Calculated properties

When tetragonal BaFe2S4 [I422] is calculated with DFT (r2SCAN), the shear modulus is 20 GPa and the Young's modulus is 50 GPa.
We ran r²SCAN+rVV10 on rhombohedral ordered Ge0.5Si0.5 [R-3m] and found that its theoretical density is 3.95 g/cm³, its signed distance to the hull of all other phases (positive above) is 9 meV per atom and its atomisation energy per atom is 4.43 eV per atom.
When monoclinic ScGaTe2Se [P2_1/c] is calculated with r²SCAN+rVV10, the formation energy from the elements is -1.06 eV per atom.
We ran DFT (r2SCAN) on monoclinic SrCaTiGeO6(11-1) surface [Pc] and found that its γ_surf is 1.28 J/m^2.
We ran DFT (r2SCAN) on Ni6ZnSn [P-6m2] and found that its formation energy from the elements is -0.10 eV per atom.
In experiments on LiGaTe2 (chalcopyrite, I-42d), the band gap is 2.31 eV. We ran hybrid DFT (HSE06) on orthorhombic lithium gallium telluride (LiGaTe2) [Pna2_1] and found that its calculated direct band gap is 2.58 eV, its calculated fundamental gap including spin–orbit effects is 2.10 eV, its theoretical density is 4.56 g/cm³ and its signed distance to the hull of all other phases (positive above) is -33 meV per atom.
We ran DFT (r2SCAN) on orthorhombic HfNb2O5 [Immm] and found that its volume per atom is 11.8 A^3/atom.
We ran DFT (r2SCAN) on monoclinic RaRhCuH6 [P2_1/c] and found that its formation energy from the elements is -0.36 eV per atom.
When triclinic MgWMo2Se6 [P-1] is calculated with r²SCAN+rVV10, the total magnetic moment per atom is 0.00 μB/atom.
We ran G0W0 from r²SCAN on rhombohedral Mg3Be4ON4 [R-3m] and found that its calculated min. direct gap (G0W0, incl. SOC) is 6.67 eV and its smallest vertical gap minus band gap by single-shot GW including spin-orbit effects is 0.35 eV.
When orthorhombic iron(II,III) oxide (Fe3O4) [Imma] is calculated with r²SCAN+U, the stabilisation energy of the lowest-energy order found (collinear or non-collinear) with respect to the candidate's own magnetic order is 0.0 meV per magnetic atom, the frozen-geometry noncollinear (NCL) energy gain is 0.0 meV per magnetic atom, the noncollinear stabilization energy relative to the most stable collinear configuration is 0.0 meV per magnetic atom, the energy gain of noncoplanar order over the lowest coplanar or collinear state is 0.0 meV per magnetic atom, the net magnetization after relaxing the spin orientations is 0.62 T and the net magnetic moment per magnetic atom with unconstrained spin directions is 1.33 μ_B.
We ran DFT (r2SCAN) on TiSi3 [P-1] and found that its volume per atom is 15.4 A^3/atom.